In₆GaAlAs₈ in R3m
functional: PET-OMAD-S (machine-learned potential)
lowest zone-centre optic mode frequency (negative when imaginary): 22.18 1/cm
average lattice thermal conductivity at 300 K: 11.41 W m-1 K-1
κ_L perpendicular to c at 300 K: 12.75 W m-1 K-1
lattice contribution to the c-axis thermal conductivity at 300 K: 8.747 W m-1 K-1
average lattice thermal conductivity of the isotopically pure crystal at 300 K: 11.44 W m-1 K-1

Nb₂GaAl₃ in R-3m
functional: PET-MAD-S 1.6 (machine-learned potential)
lowest zone-centre optic mode frequency (negative when imaginary): 104.6 1/cm

TiVInC in P6₃mc
functional: PBEsol
lowest zone-centre optic mode frequency (negative when imaginary): 67.52 1/cm
phonon-limited in-plane resistivity ρ_ab at 300 K: 38.48 micro-ohm cm
ρ_ph(300 K) along c: 43.12 micro-ohm cm
total EPC strength λ: 0.362
electronic mean free path ℓ at 300 K: 10.59 nm

Sn₄PbSi₃ in R3m, with the lattice vectors of Sn₄GeSi₃
functional: HSE06
lowest zone-centre optic mode frequency (negative when imaginary): 24.46 1/cm

PdB in Cmcm
functional: r²SCAN
lowest zone-centre optic mode frequency (negative when imaginary): 163.2 1/cm

PdNi₂Ge₄ in R-3m
functional: PET-OMat-S (machine-learned potential)
lowest zone-centre optic mode frequency (negative when imaginary): 86.61 1/cm

CdZn₃S₄ in P-4m2
functional: r²SCAN
lowest zone-centre optic mode frequency (negative when imaginary): 55.61 1/cm

KZn₂BO₃Cl₂ in R32, +1.5% (0001) biaxial strain
functional: SevenNet-l3i5 (machine-learned potential)
lowest zone-centre optic mode frequency (negative when imaginary): 43.23 1/cm

MoSi2-type Ti2Pd in I4/mmm
functional: r²SCAN
lowest zone-centre optic mode frequency (negative when imaginary): 151.9 1/cm

H in Pa-3, at 1 GPa
functional: rVV10
remark: doubtful: two programs disagree under rVV10
lowest zone-centre optic mode frequency (negative when imaginary): 95.03 1/cm

KSbSe₂ in R-3m
functional: r²SCAN
lowest zone-centre optic mode frequency (negative when imaginary): 45.09 1/cm

wurtz-stannite Ag₂CdSiS₄, +2.4% (010) biaxial strain
functional: PBEsol
lowest zone-centre optic mode frequency (negative when imaginary): 34.44 1/cm

In₂Al₂NP₃ in P3m1
functional: PET-MAD-S 1.6 (machine-learned potential)
lowest zone-centre optic mode frequency (negative when imaginary): 63.58 1/cm

KNa₂P in Fm-3m
functional: PET-OMat-S+D3(BJ) (machine-learned potential)
lowest zone-centre optic mode frequency (negative when imaginary): 138.2 1/cm

Al₄NP₂Sb in P-4m2, +0.8% (110) biaxial strain
functional: r²SCAN
lowest zone-centre optic mode frequency (negative when imaginary): 73.07 1/cm

In₂Al₃P₄Sb in R3m
functional: SevenNet-l3i5 (machine-learned potential)
lowest zone-centre optic mode frequency (negative when imaginary): 44.97 1/cm